{"formula": "C15 YIr₂", "xc": "phonons alone in PBEsol, at 300 K", "mean free path of electrons at 300 K [nm]": 3.9}
{"formula": "rock-salt SnSb", "sg": "Fm-3m", "xc": "phonons alone in PBEsol, at 300 K", "mean free path of electrons at 300 K [nm]": 10.5}
{"formula": "HfTi2Os3", "sg": "P4/mmm", "xc": "phonons alone in PBEsol, at 300 K", "mean free path of electrons at 300 K [nm]": 52.2}
{"formula": "CrB-type titanium monoboride", "xc": "phonons alone in PBEsol, at 300 K", "mean free path of electrons at 300 K [nm]": 7.5}
{"formula": "AlB2-type yttrium diboride", "sg": "#191", "xc": "phonons alone in PBEsol, at 300 K", "mean free path of electrons at 300 K [nm]": 10.1}
{"formula": "YNiAl2", "sg": "Cmcm", "xc": "phonons alone in PBEsol, at 300 K", "mean free path of electrons at 300 K [nm]": 8.4}
{"formula": "YZr₂N₃", "sg": "#139", "xc": "phonons alone in PBEsol, at 300 K", "mean free path of electrons at 300 K [nm]": 6.4}
{"formula": "CaMgCd₂", "sg": "#225", "xc": "phonons alone in PBEsol, at 300 K", "mean free path of electrons at 300 K [nm]": 8.2}
{"formula": "CaMg₂Pt", "sg": "#63", "xc": "phonons alone in PBEsol, at 300 K", "mean free path of electrons at 300 K [nm]": 11.6}
{"formula": "Pt₄Zn₃Ge₅", "sg": "#215", "xc": "phonons alone in PBEsol, at 300 K", "mean free path of electrons at 300 K [nm]": 4.7}
{"formula": "CoBe₃Zn₂", "sg": "#166", "xc": "phonons alone in PBEsol, at 300 K", "mean free path of electrons at 300 K [nm]": 13.0}
{"formula": "Sc₂IrH₂", "sg": "#139", "xc": "phonons alone in PBEsol, at 300 K", "mean free path of electrons at 300 K [nm]": 18.6}